crystal & space group & system & theory & magnetic moment [μB/atom] \\
\hline
AlNiAs & No. 216 & on the lattice of NiAlP & LDA (VWN) & 0.0 \\